DFT results

Task: estimate the r2SCAN+U result for ZrGeMoO6 (P42nm).
Answer: ΔEf -2.52 eV/atom

Task: estimate the r2SCAN+rVV10 result for BaMn2Sb2 (I4/mmm).
Answer: density-of-states mass of conduction electrons 0.63 m0, effective density of states at the conduction band edge at 300 K 1.2e+19 cm⁻³, energy of the next same-spin conduction band above the lowest conduction band 0.02 eV, mh* 0.80 m0, density of states effective mass of holes 2.0 m0 and NV (300 K) 7.3e+19 cm⁻³